Relaxed structures from a DFT study of Ru(PhEt)(chd) adsorbed on Ru(0001) precovered with 7.5 CO per nm²

They can include metastable forms and reference structures, such as a clean host or a free molecule. Learned potentials proposed many of the starting structures, and made any amorphous part.

A slab (C26H18O12Ru101), relaxed in rev-vdW-DF2 with the first 50 atoms held:
157
Lattice="13.5531 0 0 -6.7765 11.7373 0 0 0 27.5" pbc="T T F"
Ru 0 1.565 6
Ru 2.711 1.565 6
Ru 5.421 1.565 6
Ru 8.132 1.565 6
Ru 10.842 1.565 6
Ru -1.355 3.912 6
Ru 1.355 3.912 6
Ru 4.066 3.912 6
Ru 6.777 3.912 6
Ru 9.487 3.912 6
Ru -2.711 6.26 6
Ru 0 6.26 6
Ru 2.711 6.26 6
Ru 5.421 6.26 6
Ru 8.132 6.26 6
Ru -4.066 8.607 6
Ru -1.355 8.607 6
Ru 1.355 8.607 6
Ru 4.066 8.607 6
Ru 6.776 8.607 6
Ru -5.421 10.955 6
Ru -2.711 10.955 6
Ru 0 10.955 6
Ru 2.711 10.955 6
Ru 5.421 10.955 6
Ru 1.355 0.782 8.138
Ru 4.066 0.782 8.138
Ru 6.777 0.782 8.138
Ru 9.487 0.782 8.138
Ru 12.198 0.782 8.138
Ru 0 3.13 8.138
Ru 2.711 3.13 8.138
Ru 5.421 3.13 8.138
Ru 8.132 3.13 8.138
Ru 10.843 3.13 8.138
Ru -1.355 5.477 8.138
Ru 1.355 5.477 8.138
Ru 4.066 5.477 8.138
Ru 6.777 5.477 8.138
Ru 9.487 5.477 8.138
Ru -2.711 7.825 8.138
Ru 0 7.825 8.138
Ru 2.711 7.825 8.138
Ru 5.421 7.825 8.138
Ru 8.132 7.825 8.138
Ru -4.066 10.172 8.138
Ru -1.355 10.172 8.138
Ru 1.355 10.172 8.138
Ru 4.066 10.172 8.138
Ru 6.777 10.172 8.138
Ru 0.002 1.554 10.248
Ru 5.436 1.559 10.25
Ru 8.112 1.576 10.247
Ru 10.858 1.577 10.247
Ru 1.363 3.903 10.229
Ru 5.42 6.239 10.242
Ru 2.723 6.261 10.248
Ru 4.064 8.623 10.232
Ru 5.404 10.948 10.216
Ru -2.704 10.955 10.225
Ru 0.002 10.963 10.227
Ru 2.714 10.954 10.245
Ru 2.718 1.574 10.303
Ru -1.362 3.914 10.268
Ru 4.06 3.92 10.27
Ru 6.785 3.91 10.269
Ru 9.49 3.923 10.292
Ru -2.721 6.258 10.262
Ru -0.009 6.251 10.271
Ru 8.141 6.264 10.285
Ru -4.078 8.599 10.272
Ru -1.357 8.616 10.28
Ru 1.356 8.601 10.278
Ru 6.783 8.611 10.253
Ru -5.419 10.957 10.264
Ru 8.126 3.145 12.334
Ru 10.847 3.115 12.324
Ru 6.782 5.476 12.316
Ru -0.015 7.813 12.317
Ru 8.103 7.83 12.334
Ru -1.409 10.175 12.339
Ru 1.38 0.78 12.382
Ru 4.044 0.751 12.366
Ru 9.486 0.838 12.388
Ru 12.199 0.799 12.43
Ru -0.018 3.116 12.423
Ru -1.372 5.487 12.381
Ru 1.359 5.491 12.422
Ru 4.099 5.482 12.375
Ru 9.481 5.487 12.4
Ru -2.71 7.85 12.355
Ru 2.689 7.835 12.431
Ru 5.419 7.777 12.403
Ru -4.058 10.159 12.362
Ru 1.367 10.173 12.428
Ru 4.042 10.163 12.408
Ru 6.786 10.163 12.439
Ru 6.762 0.788 12.485
Ru 2.72 3.105 12.486
Ru 5.454 3.13 12.483
C 0.01 10.902 13.835
C 2.742 1.387 13.856
C 1.192 4.001 13.881
C 4.402 4.108 13.919
C -5.449 9.861 13.922
C 5.428 10.93 13.882
C 6.245 1.998 14.041
C -0.876 2.066 13.976
C 1.815 6.737 13.963
C 2.636 9.59 13.95
C 9.498 1.019 14.279
C 5.297 7.719 14.294
H 8.46 3.659 14.547
C -1.311 5.844 14.631
C -2.887 7.805 14.609
C -2.462 4.951 14.683
C 9.709 5.423 14.711
H 6.843 5.562 14.688
C 9.541 6.87 14.671
C -1.543 7.274 14.798
H 11.276 3.904 14.928
H 8.552 7.289 14.874
H -0.702 7.962 14.945
H -3.082 8.84 14.897
O 2.745 1.31 15.041
H -0.351 5.446 14.957
O -0.268 10.689 14.978
O 1.253 3.961 15.068
O 4.245 4.244 15.085
O 1.726 6.83 15.14
O 2.682 9.555 15.128
O -5.29 9.771 15.096
O 5.384 10.917 15.066
O 6.295 2.023 15.219
O -0.976 2.112 15.155
C 8.641 4.487 15.276
O 9.506 1.131 15.43
O 5.241 7.699 15.448
C 7.319 5.146 15.605
H 6.613 4.418 16.021
H 9.05 3.974 16.163
H 7.427 5.982 16.311
Ru -2.598 6.412 16.412
H -1.392 4.26 17.79
C -2.012 5.127 18.038
H -0.265 6.505 18.027
H -4.279 8.092 17.977
C -1.345 6.391 18.141
C -3.605 7.244 18.138
H -1.801 8.542 18.122
C -2.205 7.529 18.196
H 9.771 3.976 18.423
H 8.374 5.827 18.503
C 10.296 4.842 18.855
C 9.367 6.073 18.91
H 10.6 4.527 19.869
H 9.191 6.39 19.954

A slab (C26H18O12Ru101), relaxed in rev-vdW-DF2 with the first 50 atoms held:
157
Lattice="13.5531 0 0 -6.7765 11.7373 0 0 0 27.5" pbc="T T F"
Ru 0 1.565 6
Ru 2.711 1.565 6
Ru 5.421 1.565 6
Ru 8.132 1.565 6
Ru 10.842 1.565 6
Ru -1.355 3.912 6
Ru 1.355 3.912 6
Ru 4.066 3.912 6
Ru 6.777 3.912 6
Ru 9.487 3.912 6
Ru -2.711 6.26 6
Ru 0 6.26 6
Ru 2.711 6.26 6
Ru 5.421 6.26 6
Ru 8.132 6.26 6
Ru -4.066 8.607 6
Ru -1.355 8.607 6
Ru 1.355 8.607 6
Ru 4.066 8.607 6
Ru 6.776 8.607 6
Ru -5.421 10.955 6
Ru -2.711 10.955 6
Ru 0 10.955 6
Ru 2.711 10.955 6
Ru 5.421 10.955 6
Ru 1.355 0.782 8.138
Ru 4.066 0.782 8.138
Ru 6.777 0.782 8.138
Ru 9.487 0.782 8.138
Ru 12.198 0.782 8.138
Ru 0 3.13 8.138
Ru 2.711 3.13 8.138
Ru 5.421 3.13 8.138
Ru 8.132 3.13 8.138
Ru 10.843 3.13 8.138
Ru -1.355 5.477 8.138
Ru 1.355 5.477 8.138
Ru 4.066 5.477 8.138
Ru 6.777 5.477 8.138
Ru 9.487 5.477 8.138
Ru -2.711 7.825 8.138
Ru 0 7.825 8.138
Ru 2.711 7.825 8.138
Ru 5.421 7.825 8.138
Ru 8.132 7.825 8.138
Ru -4.066 10.172 8.138
Ru -1.355 10.172 8.138
Ru 1.355 10.172 8.138
Ru 4.066 10.172 8.138
Ru 6.777 10.172 8.138
Ru 2.709 1.584 10.244
Ru 8.123 1.565 10.235
Ru 10.862 1.56 10.247
Ru -1.352 3.925 10.242
Ru -2.701 6.25 10.222
Ru -0.008 6.27 10.244
Ru 2.724 6.258 10.238
Ru -2.711 10.945 10.247
Ru 0.014 10.963 10.238
Ru 5.433 1.546 10.251
Ru -0.001 1.562 10.291
Ru 1.361 3.906 10.267
Ru 4.064 3.927 10.262
Ru 6.789 3.908 10.282
Ru 9.485 3.897 10.265
Ru 5.408 6.258 10.274
Ru 8.143 6.264 10.266
Ru -4.064 8.611 10.257
Ru -1.345 8.609 10.27
Ru 1.348 8.615 10.257
Ru 4.081 8.607 10.278
Ru 6.759 8.616 10.27
Ru 2.718 10.94 10.254
Ru -5.424 10.952 10.262
Ru 5.438 10.956 10.312
Ru 6.78 5.484 12.324
Ru 0.022 7.804 12.311
Ru 8.114 7.835 12.312
Ru -4.056 10.185 12.318
Ru 4.045 10.19 12.326
Ru 1.378 0.782 12.364
Ru 3.999 0.772 12.406
Ru 6.775 0.809 12.448
Ru 9.514 0.779 12.397
Ru 12.196 0.785 12.387
Ru 0.005 3.136 12.386
Ru 2.723 3.134 12.367
Ru 10.889 3.121 12.415
Ru 8.111 3.152 12.406
Ru -1.335 5.477 12.356
Ru 1.321 5.458 12.41
Ru 4.063 5.491 12.373
Ru 9.486 5.461 12.423
Ru -2.689 7.84 12.421
Ru 2.685 7.831 12.406
Ru 5.407 7.816 12.428
Ru -1.376 10.151 12.448
Ru 1.377 10.173 12.355
Ru 6.781 10.171 12.43
Ru 5.425 3.114 12.454
C 0.183 1.607 13.796
C 4.22 3.995 13.838
C -2.748 6.328 13.839
C -0.055 10.936 13.843
C 8.464 4.567 13.924
C 6.386 2.156 14.004
C -2.333 9.136 13.976
C 0.965 5.034 14.232
C 2.155 7.831 14.218
C 3.635 0.644 14.266
C 9.286 1.009 14.262
C 11.178 3.254 14.291
C 7.923 7.879 14.484
C 6.621 7.208 14.561
C 7.903 9.341 14.58
H 6.591 6.127 14.725
H 8.82 7.338 14.794
C 5.385 7.952 14.76
H -4.705 9.863 14.751
C 6.67 10.088 14.766
H 3.681 10.44 14.758
O 0.119 1.552 14.994
O 4.015 4.103 15.01
O -2.609 6.24 15.022
O 0.175 10.819 15.006
O 8.299 4.574 15.101
H 4.516 7.375 15.079
H 6.772 11.123 15.096
O 6.44 2.18 15.18
O -2.472 9.205 15.151
C 5.476 9.353 15.17
O 1.861 7.835 15.344
O 3.433 0.546 15.403
O 9.122 1.161 15.396
O 11.318 3.327 15.434
O 0.794 4.837 15.361
C 4.251 10.074 15.651
H 11.789 0.351 16.102
H 3.584 9.341 16.128
Ru 6.932 8.429 16.418
C 4.523 11.24 16.598
H 3.582 11.604 17.024
H -3.643 7.645 17.383
H 5.17 10.912 17.422
H 8.591 5.739 17.527
H 6.137 6.023 17.651
H -4.6 9.928 17.739
C 6.798 6.868 17.873
C -5.194 9.025 17.919
C 8.232 6.512 18.222
C -4.405 7.755 18.171
C 6.192 8.056 18.396
C 7.04 9.202 18.435
H 5.129 8.132 18.635
H 6.648 10.184 18.703
H -3.844 7.874 19.116
H 8.244 6.053 19.227

A slab (C26H18O12Ru101), relaxed in rev-vdW-DF2 with the first 50 atoms held:
157
Lattice="13.5531 0 0 -6.7765 11.7373 0 0 0 27.5" pbc="T T F"
Ru 0 1.565 6
Ru 2.711 1.565 6
Ru 5.421 1.565 6
Ru 8.132 1.565 6
Ru 10.842 1.565 6
Ru -1.355 3.912 6
Ru 1.355 3.912 6
Ru 4.066 3.912 6
Ru 6.777 3.912 6
Ru 9.487 3.912 6
Ru -2.711 6.26 6
Ru 0 6.26 6
Ru 2.711 6.26 6
Ru 5.421 6.26 6
Ru 8.132 6.26 6
Ru -4.066 8.607 6
Ru -1.355 8.607 6
Ru 1.355 8.607 6
Ru 4.066 8.607 6
Ru 6.776 8.607 6
Ru -5.421 10.955 6
Ru -2.711 10.955 6
Ru 0 10.955 6
Ru 2.711 10.955 6
Ru 5.421 10.955 6
Ru 1.355 0.782 8.138
Ru 4.066 0.782 8.138
Ru 6.777 0.782 8.138
Ru 9.487 0.782 8.138
Ru 12.198 0.782 8.138
Ru 0 3.13 8.138
Ru 2.711 3.13 8.138
Ru 5.421 3.13 8.138
Ru 8.132 3.13 8.138
Ru 10.843 3.13 8.138
Ru -1.355 5.477 8.138
Ru 1.355 5.477 8.138
Ru 4.066 5.477 8.138
Ru 6.777 5.477 8.138
Ru 9.487 5.477 8.138
Ru -2.711 7.825 8.138
Ru 0 7.825 8.138
Ru 2.711 7.825 8.138
Ru 5.421 7.825 8.138
Ru 8.132 7.825 8.138
Ru -4.066 10.172 8.138
Ru -1.355 10.172 8.138
Ru 1.355 10.172 8.138
Ru 4.066 10.172 8.138
Ru 6.777 10.172 8.138
Ru 1.365 3.918 10.227
Ru 5.418 6.238 10.242
Ru 2.721 6.259 10.231
Ru 4.065 8.616 10.242
Ru 6.792 8.614 10.249
Ru 5.404 10.942 10.231
Ru -5.427 10.966 10.247
Ru -2.693 10.96 10.248
Ru 0.002 10.964 10.229
Ru 2.72 10.95 10.242
Ru 0 1.563 10.268
Ru 2.721 1.566 10.307
Ru 5.425 1.558 10.262
Ru 8.118 1.57 10.252
Ru 10.858 1.575 10.253
Ru -1.368 3.903 10.262
Ru 4.072 3.926 10.251
Ru 6.778 3.919 10.27
Ru 9.492 3.924 10.29
Ru -2.717 6.249 10.258
Ru -0.001 6.256 10.271
Ru 8.14 6.261 10.286
Ru -4.067 8.596 10.268
Ru -1.367 8.617 10.271
Ru 1.353 8.601 10.27
Ru 8.129 3.147 12.331
Ru 10.85 3.119 12.318
Ru 1.319 5.431 12.329
Ru 6.783 5.473 12.326
Ru -0.027 7.825 12.304
Ru 8.108 7.829 12.335
Ru 1.353 0.806 12.381
Ru 9.505 0.822 12.395
Ru 0.008 3.142 12.35
Ru 2.692 3.12 12.386
Ru -1.325 5.455 12.364
Ru 9.489 5.485 12.404
Ru -2.688 7.81 12.355
Ru 2.708 7.847 12.433
Ru 5.448 7.794 12.388
Ru -4.091 10.147 12.415
Ru 6.8 10.149 12.434
Ru -1.351 10.173 12.405
Ru 1.383 10.155 12.427
Ru 4.069 10.175 12.387
Ru 4.031 0.78 12.465
Ru 6.79 0.8 12.458
Ru 12.207 0.784 12.475
Ru 5.461 3.136 12.484
Ru 4.06 5.471 12.479
C 2.672 1.644 13.848
C 2.635 6.314 13.819
C -0.622 1.962 13.942
C -5.397 9.664 13.939
C -2.778 10.818 13.855
C 5.477 10.926 13.885
C 0.188 10.975 13.9
C 6.283 2.019 14.026
C 4.534 4.207 14.008
C 2.478 9.24 13.962
C 9.599 0.976 14.284
C 5.435 7.72 14.288
H 8.516 3.579 14.523
C -1.151 5.621 14.605
C -2.678 7.629 14.604
C -2.333 4.765 14.659
C 9.852 5.279 14.707
C -3.833 6.725 14.659
H 6.996 5.542 14.77
C -1.345 7.054 14.79
H 11.375 3.708 14.894
H -0.188 5.185 14.885
H 8.754 7.173 14.894
H -0.474 7.717 14.91
H -2.84 8.655 14.938
O 2.557 1.652 15.03
O 2.29 6.169 14.955
O -2.714 10.833 15.045
O -0.543 2.104 15.117
O 2.587 9.292 15.136
O -5.399 9.464 15.11
O 0.102 10.876 15.077
O 5.371 10.858 15.064
O 6.361 2.033 15.202
O 4.407 4.154 15.179
C 8.759 4.376 15.272
O 9.65 1.076 15.435
O 5.424 7.685 15.441
C 7.479 5.085 15.661
H 9.169 3.812 16.127
H 6.758 4.378 16.087
H 7.652 5.897 16.382
Ru -2.423 6.255 16.404
H -1.458 4.045 17.903
H -3.931 8.161 17.853
H -1.418 8.36 18.017
C -1.988 4.984 18.095
H -0.107 6.168 18.054
C -3.351 7.258 18.071
C -1.927 7.401 18.133
C -1.195 6.175 18.153
H 9.653 4.074 18.439
H 8.477 6.071 18.561
C 10.276 4.867 18.884
C 9.509 6.205 18.917
H 10.511 4.517 19.905
H 9.423 6.586 19.951

A slab (C26H18O12Ru101), relaxed in rev-vdW-DF2 with the first 50 atoms held:
157
Lattice="13.5531 0 0 -6.7765 11.7373 0 0 0 27.5" pbc="T T F"
Ru 0 1.565 6
Ru 2.711 1.565 6
Ru 5.421 1.565 6
Ru 8.132 1.565 6
Ru 10.842 1.565 6
Ru -1.355 3.912 6
Ru 1.355 3.912 6
Ru 4.066 3.912 6
Ru 6.777 3.912 6
Ru 9.487 3.912 6
Ru -2.711 6.26 6
Ru 0 6.26 6
Ru 2.711 6.26 6
Ru 5.421 6.26 6
Ru 8.132 6.26 6
Ru -4.066 8.607 6
Ru -1.355 8.607 6
Ru 1.355 8.607 6
Ru 4.066 8.607 6
Ru 6.776 8.607 6
Ru -5.421 10.955 6
Ru -2.711 10.955 6
Ru 0 10.955 6
Ru 2.711 10.955 6
Ru 5.421 10.955 6
Ru 1.355 0.782 8.138
Ru 4.066 0.782 8.138
Ru 6.777 0.782 8.138
Ru 9.487 0.782 8.138
Ru 12.198 0.782 8.138
Ru 0 3.13 8.138
Ru 2.711 3.13 8.138
Ru 5.421 3.13 8.138
Ru 8.132 3.13 8.138
Ru 10.843 3.13 8.138
Ru -1.355 5.477 8.138
Ru 1.355 5.477 8.138
Ru 4.066 5.477 8.138
Ru 6.777 5.477 8.138
Ru 9.487 5.477 8.138
Ru -2.711 7.825 8.138
Ru 0 7.825 8.138
Ru 2.711 7.825 8.138
Ru 5.421 7.825 8.138
Ru 8.132 7.825 8.138
Ru -4.066 10.172 8.138
Ru -1.355 10.172 8.138
Ru 1.355 10.172 8.138
Ru 4.066 10.172 8.138
Ru 6.777 10.172 8.138
Ru 2.725 1.576 10.244
Ru 8.122 1.567 10.209
Ru 4.063 3.92 10.248
Ru 5.419 6.249 10.219
Ru -4.052 8.606 10.235
Ru -1.356 8.598 10.245
Ru 6.775 8.606 10.23
Ru 2.718 10.956 10.232
Ru 5.429 1.546 10.263
Ru -0.003 1.574 10.282
Ru 10.849 1.565 10.255
Ru -1.35 3.921 10.274
Ru 1.347 3.891 10.288
Ru 6.789 3.916 10.274
Ru 9.487 3.908 10.276
Ru -2.702 6.271 10.271
Ru -0.012 6.258 10.29
Ru 2.722 6.266 10.279
Ru 8.132 6.259 10.261
Ru 1.347 8.61 10.265
Ru 4.068 8.604 10.267
Ru -5.431 10.942 10.255
Ru -2.714 10.962 10.252
Ru 0.009 10.963 10.263
Ru 5.431 10.951 10.3
Ru 10.86 3.139 12.344
Ru 1.399 5.497 12.331
Ru 4.034 5.456 12.35
Ru 9.489 5.497 12.333
Ru 2.674 7.797 12.316
Ru 1.334 0.766 12.423
Ru 4.079 0.791 12.385
Ru 6.766 0.8 12.373
Ru 9.485 0.787 12.4
Ru 12.192 0.757 12.353
Ru 5.412 3.108 12.416
Ru 8.13 3.134 12.373
Ru -0.002 3.156 12.396
Ru 2.732 3.152 12.366
Ru -1.355 5.493 12.414
Ru 6.801 5.47 12.446
Ru -2.714 7.849 12.374
Ru 0.041 7.811 12.375
Ru 8.18 7.831 12.409
Ru 1.419 10.132 12.43
Ru -4.055 10.162 12.394
Ru -1.342 10.209 12.45
Ru 4.081 10.166 12.37
Ru 6.767 10.192 12.414
Ru 5.415 7.845 12.457
C 2.64 1.552 13.794
C 5.452 6.297 13.836
C -1.369 8.659 13.793
C 7.893 4.559 13.894
C -6.587 11.706 13.9
C 5.093 9.115 13.961
C -0.948 11.488 13.961
C 1.661 9.647 14.248
C 9.35 0.795 14.275
C 5.401 3.024 14.315
C 8.228 7.689 14.296
C -3.924 10.261 14.295
H 1.977 5.335 14.353
C 10.939 3.524 14.537
C -1.427 2.687 14.628
C -2.402 4.97 14.58
C -0.076 3.24 14.711
C -1.065 5.532 14.689
H 11.992 1.622 14.823
H 10.299 5.624 14.783
H 9.975 3.138 14.869
O 2.749 1.641 14.985
C 0.052 4.661 15.042
O 5.214 6.143 14.996
H -0.995 6.572 15.002
O -1.336 8.524 14.988
H 0.706 2.559 15.05
O 8.088 4.5 15.069
O 5.019 9.311 15.123
O -0.9 11.647 15.129
O -6.752 11.702 15.079
C 1.371 5.32 15.319
O 9.314 0.821 15.437
O 8.265 7.57 15.447
O 1.78 9.37 15.368
O -3.847 10.328 15.443
O 5.409 2.983 15.468
H 1.196 6.382 15.556
H 2.425 3.602 16.189
Ru -1.439 4.057 16.417
C 2.274 4.675 16.366
H 3.26 5.159 16.357
H 1.839 4.81 17.366
H -2.848 6.12 17.726
H 12.386 1.613 17.84
H 9.93 2.056 17.829
H 9.111 4.227 17.868
C 11.991 2.618 18.021
C -2.491 5.111 17.956
C -1.112 4.976 18.322
C -0.622 3.635 18.363
H -0.438 5.828 18.431
C 10.547 2.692 18.482
H 0.442 3.427 18.488
C 10.019 4.144 18.484
H 10.479 2.245 19.491
H 9.728 4.458 19.503

A slab (C26H18O12Ru101, net moment 0.7 μB), relaxed in rev-vdW-DF2 with the first 50 atoms held:
157
Lattice="13.5531 0 0 -6.7765 11.7373 0 0 0 27.5" pbc="T T F"
Ru 0 1.565 6
Ru 2.711 1.565 6
Ru 5.421 1.565 6
Ru 8.132 1.565 6
Ru 10.842 1.565 6
Ru -1.355 3.912 6
Ru 1.355 3.912 6
Ru 4.066 3.912 6
Ru 6.777 3.912 6
Ru 9.487 3.912 6
Ru -2.711 6.26 6
Ru 0 6.26 6
Ru 2.711 6.26 6
Ru 5.421 6.26 6
Ru 8.132 6.26 6
Ru -4.066 8.607 6
Ru -1.355 8.607 6
Ru 1.355 8.607 6
Ru 4.066 8.607 6
Ru 6.776 8.607 6
Ru -5.421 10.955 6
Ru -2.711 10.955 6
Ru 0 10.955 6
Ru 2.711 10.955 6
Ru 5.421 10.955 6
Ru 1.355 0.782 8.138
Ru 4.066 0.782 8.138
Ru 6.777 0.782 8.138
Ru 9.487 0.782 8.138
Ru 12.198 0.782 8.138
Ru 0 3.13 8.138
Ru 2.711 3.13 8.138
Ru 5.421 3.13 8.138
Ru 8.132 3.13 8.138
Ru 10.843 3.13 8.138
Ru -1.355 5.477 8.138
Ru 1.355 5.477 8.138
Ru 4.066 5.477 8.138
Ru 6.777 5.477 8.138
Ru 9.487 5.477 8.138
Ru -2.711 7.825 8.138
Ru 0 7.825 8.138
Ru 2.711 7.825 8.138
Ru 5.421 7.825 8.138
Ru 8.132 7.825 8.138
Ru -4.066 10.172 8.138
Ru -1.355 10.172 8.138
Ru 1.355 10.172 8.138
Ru 4.066 10.172 8.138
Ru 6.777 10.172 8.138
Ru 1.369 8.611 10.248
Ru 0.006 1.553 10.27
Ru 2.695 1.568 10.252
Ru 5.435 1.57 10.256
Ru 8.139 1.559 10.264
Ru 10.849 1.583 10.262
Ru -1.373 3.906 10.264
Ru 1.384 3.925 10.262
Ru 4.068 3.896 10.259
Ru 6.767 3.926 10.251
Ru 9.496 3.901 10.254
Ru 0.006 6.238 10.259
Ru -2.691 6.263 10.259
Ru 2.7 6.268 10.261
Ru 5.439 6.264 10.272
Ru 8.122 6.253 10.259
Ru -4.062 8.592 10.253
Ru -1.353 8.62 10.265
Ru 4.072 8.584 10.253
Ru 6.787 8.606 10.264
Ru -0.004 10.946 10.301
Ru 5.426 10.948 10.259
Ru -5.417 10.963 10.263
Ru -2.688 10.96 10.252
Ru 2.705 10.968 10.255
Ru 2.717 3.132 12.317
Ru 5.433 3.135 12.312
Ru -1.348 5.471 12.313
Ru 1.367 5.479 12.316
Ru 6.784 5.46 12.318
Ru -2.703 7.819 12.31
Ru 2.718 7.817 12.313
Ru 1.364 0.774 12.368
Ru 4.061 0.821 12.431
Ru 6.791 0.799 12.387
Ru 9.488 0.774 12.372
Ru 12.235 0.759 12.444
Ru 8.104 3.123 12.437
Ru 10.857 3.149 12.392
Ru 0.045 3.167 12.434
Ru 4.077 5.472 12.447
Ru 9.515 5.493 12.443
Ru 0.009 7.79 12.443
Ru 5.402 7.807 12.379
Ru 8.162 7.807 12.381
Ru -4.008 10.149 12.421
Ru 4.021 10.133 12.412
Ru -1.352 10.165 12.396
Ru 1.383 10.158 12.386
Ru 6.789 10.186 12.45
C 10.916 1.557 13.78
C 6.802 8.632 13.805
C 0.06 10.962 13.786
C 6.689 11.675 13.922
C 4.062 1.186 14.289
C 7.864 2.957 14.302
C 0.226 3.284 14.308
C 4.067 5.473 14.335
C 9.653 5.638 14.317
C 0.007 7.623 14.326
C 3.753 9.912 14.273
C -3.84 9.996 14.302
O 10.713 1.631 14.964
O 6.766 8.434 14.984
O 0.034 10.973 14.984
O 0.093 0.035 15.095
O 4.063 1.388 15.431
O 3.619 9.783 15.418
O 7.737 2.859 15.452
O 0.327 3.329 15.464
O 4.066 5.471 15.494
O 9.732 5.716 15.473
O 0.002 7.523 15.48
O -3.759 9.909 15.453
H 11.796 0.209 16.598
H 11.437 3.389 16.561
H 9.317 0.358 16.894
H 6.838 9.848 17.317
H 9.101 3.585 17.524
C 11.367 0.159 17.598
C 11.292 3.572 17.626
H 0.476 0.567 17.666
C 9.961 0.244 17.768
H -5.134 10.129 18.069
H -0.208 3.244 18.176
C 9.975 3.674 18.171
C 7.335 10.215 18.226
C -6.606 11.672 18.514
C -1.196 3.505 18.566
C 12.24 0.067 18.722
Ru 10.928 1.891 18.936
C 9.4 0.243 19.07
H 7.05 9.557 19.062
H 8.324 0.35 19.202
H 0.7 0.305 19.407
C 9.892 3.71 19.592
H -0.796 5.34 19.589
C -1.216 4.345 19.827
C 11.665 0.056 20.024
H 8.896 3.618 20.035
C 10.26 0.176 20.2
C 10.911 4.482 20.407
H -2.947 5.545 20.432
H -0.536 3.9 20.569
H 12.321 0.024 20.896
H 9.839 0.223 21.205
H 10.882 4.133 21.45
